MACE-MPA-0 (machine-learned potential) run on CuAgSc2S4 [P2221], superlattice period 2 + 2 finished: formation energy = -1.12 eV/atom
LAK run on Na2RhSbSe4 [P2/m], superlattice period 1 + 1 (remark: doubtful: it includes the strain energy of another functional's geometry) finished: formation energy = -0.66 eV/atom
GGA-PBEsol run on Hf2FeIr [Fm-3m] finished: magnetic moment = 0.24 μB/atom
LAK run on half-Heusler YbPtSb finished: volume = 24.5 Å³/atom
r²SCAN run on ordered Sr0.5Ca0.5MgCu2 [P4/mmm], superlattice period 1 + 1 finished: formation energy = 0.02 eV/atom
HSE run on CrSCl (chromium sulfide chloride), two-dimensional (2D) nanosheet, parallel bilayer, Cl-on-Cr stacking (remark: doubtful) finished: electron affinity = 5.53 eV
DFT-LDA run on ordered Zr0.5Ti0.5TaV2Ge2 [Pmm2], superlattice period 2 + 2 (remark: doubtful: it includes the strain energy of another functional's geometry) finished: formation energy = -0.54 eV/atom
HSE06+D3(BJ) run on ordered Zr0.5Ti0.5Se0.5Te1.5 [Pm] finished: density of states within about 0.4 eV of the Fermi level = 0.222 states/eV per atom
RPA@r2SCAN run on Ir2CoNi [I-4m2] finished: formation energy = 0.04 eV/atom
r²SCAN run on MoBO4 [I-4] finished: formation energy = -2.11 eV/atom
GGA-PBEsol run on La2Au8InAg [P-4m2], 1 + 1 superlattice finished: computed band gap = 0.00 eV
MVS run on Y2FeAu [P4/mmm] (remark: doubtful) finished: magnetic moment = 0.48 μB/atom
MACE-MPA-0 (machine-learned potential) run on Sc2IrNi [Fm-3m] finished: formation energy = -0.79 eV/atom
GGA-PBEsol run on A15 Mo3Ge [Pm-3n] finished: formation energy = -0.20 eV/atom [experiment: formation enthalpy -21 kJ/mol]
GGA-PBEsol run on YSc2Pd3 [P4/mmm] finished: formation energy = -0.88 eV/atom
r2SCAN+D3(BJ) run on GaTeSiAs, two-dimensional (2D) nanosheet (remark: doubtful) finished: ionization potential = 5.66 eV
HSE06+BSE run on Al2NbVO8 [F-43m], 1 + 1 superlattice finished: binding energy of the lowest direct exciton = 1.605 eV, energy of the lowest bright exciton = 3.213 eV, refractive index at 589 nm with excitons = 2.114
r²SCAN run on ordered TaMo1.5W1.5 [Pmmn], superlattice period 2 + 2 finished: volume = 16.3 Å³/atom
MACE-MPA-0 (machine-learned potential) run on Hf4MnFe3 [P4/mmm] finished: volume = 15.5 Å³/atom
HSE run on SnO [Pmn21] finished: electron effective mass = 0.33 m_e
optB86b-vdW run on galena (lead sulfide) [Fm-3m] finished: shear modulus (Hill average) = 32.53 GPa, Young's modulus (Hill average) = 82.61 GPa, elastic constant C11 = 148.7 GPa, elastic constant C12 = 15.32 GPa, elastic constant C44 = 19.20 GPa, Poisson's ratio (Hill average) = 0.270 [experiment: shear modulus 33 GPa (cubic, polycrystal, 293 K, isotropic average from single-crystal data), Young's modulus 71.5 GPa (galena), C11 127 GPa (rock salt, 300 K), C12 29.8 GPa (cubic), C44 24.8 GPa (cubic), Poisson's ratio 0.28 (rock salt, ultrasonic sound velocity)]
GW (G0W0@HSE06) run on InN [P42/mnm] finished: reflectance at 589 nm = 19.80 %, refractive index at 589 nm = 2.482, extinction coefficient at 589 nm = 0.506, refractive index at 193 nm = 1.975, extinction coefficient at 193 nm = 1.120 [experiment: InN (P63mc): refractive index 3.05]
TM run on fluorite-type tin dioxide finished: computed band gap = 0.18 eV [experiment: SnO2 (phase not stated): band gap 3.5 eV (approximate value, undoped n-type)]
DFT-LDA run on SnSi2Ge2C [Pm], superlattice period 1 + 1 (remark: doubtful: differences from other cells or methods may come from unequal k-meshes, smearings or other settings) finished: density of states within about 0.4 eV of the Fermi level = 0.130 states/eV per atom